| Crystal | Symmetry | Method | Remark | Net magnetic moment [μB/atom] | measured |
|---|---|---|---|---|---|
| cubic Zn₃BN₃ | P2₁3 | r²SCAN | - | 0.00 | - |
| orthorhombic Ti₂VGa | Cmcm | GGA-PBEsol | - | 0.00 | - |
| orthorhombic TaNiB | Cmcm | r²SCAN | - | 0.00 | - |
| cubic BaSrAlTaO₆ | F4̄3m | HSE | - | 0.00 | - |
| orthorhombic CuSiO₃ | Pnma | r2SCAN+U | - | 0.00 | - |
| tetragonal Co₃SnSi | P4/nmm | r²SCAN | the magnetic order is undecided | 0.85 | - |
| triclinic VTlH | P1̄ | r²SCAN | - | 0.00 | - |
| TaReB | Pmma | r²SCAN | - | 0.00 | - |
| trigonal Zr₅O₂N₄I₄ | P3̄m1 | r2SCAN+rVV10 | - | 0.00 | - |
| monoclinic Sr₂CoPd₂Si | C2/m | r²SCAN | - | 0.00 | - |
| trigonal VCo₃Be₂ | P3̄m1 | r²SCAN | - | 0.00 | - |
| orthorhombic Ca₃ZrO₅ | Pmc2₁ | r²SCAN | - | 0.00 | - |
| C14 HfFe2 | P63/mmc | r²SCAN | - | 1.23 | HfFe2 (MgCu2 type, Fd-3m): saturation moment per atom = 0.973 μB |
| monoclinic MnGaAlTe₃Se | P2 | r2SCAN+rVV10 | - | 0.00 | - |
| Li2BeF4 | Fd-3m | r2SCAN+rVV10 | - | 0.00 | - |
| orthorhombic Na₃GaAs₂ | Ibam | r²SCAN | - | 0.00 | - |